BiNi2ScO6 (R3)
functional: DFT (r2SCAN)
maximum on-site magnetic moment: 1.59 μ_B
μ_0M_s: 0.00 T
lowest energy among non-FM spin configurations, referenced to FM: -53 meV per magnetic atom

Hf$_4$O (P-43m), no spin
functional: DFT (r2SCAN)
cell volume per atom: 20.3 Å³/atom

Y36W5SeO72 (P-1)
functional: DFT (r2SCAN)
density: 5.80 g/cm^3
ΔE vs. competing phases: 1 meV per atom
cohesive energy E$_c$: 7.03 eV atom⁻¹

VMnO$_4$ (Imma), neutral Vac$_{Mn}$ center
functional: r²SCAN+U
ΔM$_{tot}$ per vacancy: 1 μ_B